When the band of the wag of NH2 bonded to Mo (one mode per cell) at the reacting site after the step N-MoCl4* + NH3 → N-MoCl3(NH2)* + HCl (earlier: MoCl5 binds at N-H and loses Cl as HCl; one surface proton had also moved) on NH₂/NH-terminated β-Si₃N₄(0001) (6.0 NH₂ nm⁻², 6.0 NH nm⁻²) (1.5 nm² cell) is calculated with GGA-PBEsol (remark: such values missed their lab check in r2SCAN+rVV10; the product may have lower forms; less sure, as it couples to atoms that were held), the harmonic vibrational wavenumber ν̃ is 503 cm⁻¹.
When In on Ga's site next to Mg on Ga's site in wurtzite GaN (P63mc) (charge -1, Cs symmetry, local vibrational mode: the 3rd highest of 3, in a phonon gap) is calculated with RPBE at r²SCAN's lattice (remark: its lab check passed, but had no case like this), the ω_harm is 357 cm⁻¹.